formula	symmetry	theory	minimum optical phonon frequency ω_min at the Γ point (imaginary modes negative) [cm-1]
MgYPdAg	F-43m	MACE-MPA-0 (machine-learned potential)	59.63
Ir₂Ta	No. 65	MACE-MPA-0 (machine-learned potential)	76.62
RhFe₂Ti	No. 216	DFT-PBEsol	219.4
Mn2Fe	C2/c	MEAM (force field)	117.1
Pd₅HfSc₄	No. 123	DFT-PBEsol	43.07
AlCuCoIr	No. 216	SevenNet-0 (machine-learned potential)	122.2
Ru₃TaTi₂	No. 65	DFT-PBEsol	121.1
PtRhFeMg	No. 216	PET-OMat-S (machine-learned potential)	138.9
ScSbSe₃	No. 160	PET-OMAD-S+D3(BJ) (machine-learned potential)	56.76
Ga₂NbTa₂	No. 127	SevenNet-l3i5 (machine-learned potential)	71.32
Al₅Ga₄Zn	No. 10	DFT (r2SCAN)	32.07
SnZnRh	No. 216	PET-OMAD-S (machine-learned potential)	152.6
HgGeSe	No. 11	DFT-PBEsol	-87.69
MgGa12	Im-3	DFT (r2SCAN)	35.60
Cu₂AuRh	No. 123	PET-OMAD-S (machine-learned potential)	82.01
ordered Sr₀.₇Ca₀.₃	No. 2	DFT-PBEsol	35.33
Na₃Sr₃Sb₂Bi	No. 189	DFT-PBEsol	64.09
AlPd₂Y₂	No. 127	SevenNet-0 (machine-learned potential)	22.98
NbFeSe2	P21/c	rVV10	59.60
Tl2Cu2GeTe4	Fmm2	MACE-MPA-0 (machine-learned potential)	15.27
GaIr₃Y₂	No. 194	PET-MAD-S 1.6 (machine-learned potential)	63.08
Ni₄Mg₂C	No. 141	MACE-MPA-0 (machine-learned potential)	79.22
AlZn₂Ba	No. 166	DFT-PBEsol	78.59
In₅Ag₂Sr	No. 71	DFT-PBEsol	42.00